Calculated properties

| compound | space group | system | theory | mean isomer shift against InSb [mm/s] |
|---|---|---|---|---|
| Eu11Zn6Sb12 | C2/m, monoclinic | 121Sb Mössbauer effect | r²SCAN+rVV10 | 1.07 |
| Nb12InSb3 | Pmmm, orthorhombic | 121Sb Mössbauer effect | r²SCAN | 3.24 |
| Ba2Ag3AuSb4 | P-4m2, tetragonal | 121Sb Mössbauer effect | r²SCAN+rVV10 | -0.39 |
| Rb2Sb4S7 | P-1 | 121Sb Mössbauer spectrum | r²SCAN+rVV10 | -4.47 |
| La4CuAu2Sb8 | I-42m, tetragonal | 121Sb Mössbauer effect | r²SCAN+rVV10 | -0.31 |
| Sb6O7(SO4)2 | Ccc2 | 121Sb Mössbauer spectrum | r²SCAN | -6.32 |
| Sr2MgPt3Sb4 | P-4m2 | 121Sb Mössbauer spectrum | r²SCAN | 0.55 |
| Mg2Cu2SbAs | Pm, monoclinic | 121Sb Mössbauer effect | r²SCAN | 1.82 |
| Ba2GeSb2 | P21/c | 121Sb Mössbauer spectrum | r²SCAN+rVV10 | 0.40 |
| Y10SiSb5 | Pmc21 | 121Sb Mössbauer spectrum | r²SCAN+rVV10 | 1.79 |
| LaPd3Sb2 | C2/m, monoclinic | 121Sb Mössbauer effect | r²SCAN | 1.67 |
| NiRuSb6 | C2/m | 121Sb Mössbauer spectrum | r²SCAN | -0.70 |